Simulation summary

Crystal & Symmetry & System & Method & Remark & Result & experiment \\
\hline
Rb2AgNiF6 & Fm-3m & - & GGA-PBEsol & - & volume 15 Å^3/atom & - \\
Zn$_{7}$S$_{4}$Se$_{3}$ & Cm, no. 8 & neutral vacancy on the selenium sublattice (site 2 of 3), 28-atom cell & HSE & - & calculated widest DOS gap near the Fermi level E$_{F}$ 2.125 eV; calculated E$_{LUMO}$ − E$_{HOMO}$ 2.125 eV & - \\
Ag$_{3}$Cu$_{2}$Al$_{3}$ & P3m1, no. 156 & - & r²SCAN & - & lattice parameter a 2.844 Å; c-axis length 17.45 Å & - \\
ordered In$_{0.25}$Ga$_{0.75}$VO$_{4}$ & C2, no. 5 & - & HSE & - & volume 10 Å^3/atom & - \\
AlB2-type manganese diboride & - & - & GGA-PBEsol & - & mean density of states in a window of roughly ±0.4 eV centred on E$_{F}$ 0.266 states/eV per atom; largest local spin magnetic moment μ$_{spin}$ 2.139 μ_B & ordered moment = 2.6 μB (for Mn, 77 K) \\
RuRh$_{5}$Pd$_{2}$ & I4/mmm, no. 139 & neutral palladium-on-rhodium antisite defect (next to 4 Pd, 6 Rh and 2 Ru), 32-atom cell, from the pure elements & GGA-PBEsol & - & ΔE$_{f}$ 0.1 eV & - \\
Sc$_{3}$ZrSb$_{2}$ & P$\bar{4}$m2, no. 115 & neutral scandium-on-zirconium antisite defect, 24-atom cell & r²SCAN & - & average nearest-neighbor outward relaxation at the defect site 0.005 Å; displacement d$_{max}$ of the most displaced host atom 0.020 Å & - \\
Y$_{2}$CN$_{2}$O$_{2}$ & P$\bar{3}$m1, no. 164 & (11$\bar{2}$0) facet, 3.7 Å film & HSE & - & electron affinity (EA) 1.4 eV & - \\
FePtTe4 & P2/m & - & HSE & - & largest local spin magnetic moment μ$_{spin}$ 1.600 μ_B & - \\
RuPtGa$_{2}$ & P4/mmm, no. 123 & neutral vacancy on the platinum sublattice, 32-atom cell, from the pure elements & LDA & doubtful: it includes the strain energy of another functional's geometry & ΔE$_{f}$ 1.4 eV & - \\
BaSrCaLaTe4 & P2/m & - & HSE & - & volume 36 Å^3/atom & - \\
Ir5CoAl4 & P4/mmm & (110) surface, 6.3 Å film & HISS & - & calculated energy gap 0.0 eV & - \\
Ga5As4Sb & I-4 & - & GGA-PBEsol & doubtful: the gap is so narrow that the bands may be inverted & hole eff. mass (directional harmonic avg.) 0.050 m_0 & - \\
MgY$_{2}$Rh$_{3}$ & P$\bar{3}$m1, no. 164 & (10$\bar{1}$0) facet, 8.1 Å film & GGA-PBEsol & - & mean density of states in a window of roughly ±0.2 eV centred on E$_{F}$ 0.469 states/eV per atom & - \\
ZnMoO4 & P2/c & Hg substituting for Zn, 1 in 4 & HSE & doubtful: it relaxed to a cell whose proportions differ from the given one's by over 8% & calculated widest DOS gap near the Fermi level E$_{F}$ 3.448 eV; calculated E$_{LUMO}$ − E$_{HOMO}$ 3.448 eV & undoped ZnMoO4 (wolframite, P2/c): band gap = 3.22 eV \\
ScAg$_{2}$Zn & P4mm, no. 99 & (110) facet, 11.7 Å film & HSE & - & calculated energy gap 0.0 eV & - \\